Computed values

Calculations on Sn$_{Si}$ in alpha-quartz silica with HSE06 yield a total magnetization for charge state q = 0 of 0 μ_B and a total magnetization for charge state q = -1 of 1 μ_B.
Calculations on Ga vacancy in wurtzite GaN (P63mc) with r2SCAN with HSE06 band edges yield a (0/1-) level relative to the valence band maximum of 1.53 eV, a (0/1-) level's depth below the conduction band minimum of 1.67 eV, a (2-/3-) level relative to the valence band maximum of 2.35 eV and a (2-/3-) level's depth below the conduction band minimum of 0.85 eV.
Calculations on Sn$_{In}$ in CuInSiS$_4$ (I$\bar{4}$) with r2SCAN with HSE06 band edges yield a number of unpaired electrons in the +1 charge state of 0.00, a number of unpaired electrons in the 0 charge state of 1 and a number of unpaired electrons in the -1 charge state of 0.00.
Calculations on N$_{i}$ in Ge$_2$ON$_2$ (Cmc2$_1$) with r2SCAN with HSE06 band edges (remark: further charges may be stable) yield a (1-/3-) level relative to the valence band maximum of 3.98 eV and a (1-/3-) level's depth below the conduction band minimum of 0.45 eV.
Calculations on the (Ge$_{Al}$–Ge$_{Al}$) defect complex in aluminum nitride with HSE06 yield a (2+/0) level relative to the valence band maximum of 4.13 eV and a (2+/0) level's depth below the conduction band minimum of 1.47 eV.
Calculations on a (1 0 0)-oriented surface of pyroxmangite (manganese metasilicate) (P$\bar{1}$) (O (out of MnO$_3$) termination above Mn (out of MnO), O (out of MnO), MnO$_2$ (out of MnO$_3$) and Si, from the bulk band edges) with r2SCAN+U yield a VBM depth below vacuum of 6.15 eV.
Calculations on the (001) surface of SmCoGa5 (P4/mmm) (ending in SmGa over 2 Ga) with r²SCAN yield a workfunction of 3.29 eV.
With r²SCAN, we obtain for SnP3 (R-3m) a formation energy from the elements of -0.03 eV/atom.
With r2SCAN with HSE06 band edges, we obtain for V$_{Zr}$ in ordered Hf$_{0.875}$Zr$_{0.125}$O$_2$ (P1) (growth conditions most conducive to defect formation) a charge-state -4 formation energy (E$_F$ at the VB maximum) of 13.40 eV.
With HSE06, we obtain for a (1 1 0)-oriented surface of Cu$_2$Al$_2$SeS$_3$ (C2) (S termination above Al, from the bulk band edges) an electron affinity χ of 3.33 eV.
Calculations on Bi$_{Pb}$ in Pb$_3$GeO$_5$ (P2$_1$) (2a site, fractional coordinates 0.48, 0.25, 0.05, growth limit where the defect forms most readily) with r2SCAN with HSE06 band edges yield a charge-state +1 formation energy (E$_F$ at the VB maximum) of -1.73 eV, a charge-state 0 formation energy (E$_F$ at the VB maximum) of 1.14 eV and a charge-state -1 formation energy (E$_F$ at the VB maximum) of 4.23 eV.
With r2SCAN with HSE06 band edges, we obtain for Li$_{Mg}$ in ordered Mg$_{0.75}$Zn$_{0.25}$O (P$\bar{4}$3m) (remark: further charges may be stable) a (0/1-) level relative to the valence band maximum of 1.78 eV and a (0/1-) level's depth below the conduction band minimum of 2.67 eV.
Calculations on Li$_{Zn}$ in stannite-type CuZn$_2$GaSe$_4$ (growth conditions most conducive to defect formation) with r2SCAN with HSE06 band edges yield a formation energy (E$_F$ = E$_g$/2) of 0.04 eV.
With DD-RSH-CAM, we obtain for Li$_{Ca}$ in Ca$_5$Si$_2$N$_6$ (C2/m) (4h position, fractional coordinates 0, 0.24, 0.5) (remark: further charges may be stable) a (0/1-) level relative to the valence band maximum of 0.88 eV and a (0/1-) level's depth below the conduction band minimum of 3.48 eV.
With r2SCAN with HSE06 band edges, we obtain for V$_{Mg}$ in BiMg$_2$O$_2$(PO$_4$) (Pnma) (Wyckoff 4c, x = 0.41, y = 0.25, z = 0.8, in the chemical potential limit that most favors the defect) (remark: further charges may be stable) a formation energy (E$_F$ = E$_g$/2) of 1.65 eV.
Calculations on N$_{O}$ in witherite (barium carbonate) (Wyckoff 4c, x = 0.09, y = 0.25, z = 0.6, in the chemical potential limit that most favors the defect) with r2SCAN with HSE06 band edges (remark: further charges may be stable) yield a formation energy (E$_F$ = E$_g$/2) of 2.08 eV.